Computed values

[r²SCAN] YIrC2 in Amm2: density of electronic states g(E) within roughly 0.2 eV on either side of the Fermi level = 0.223 states/eV per atom, mean Fermi velocity ⟨vF⟩ = 4.141 10⁵ m/s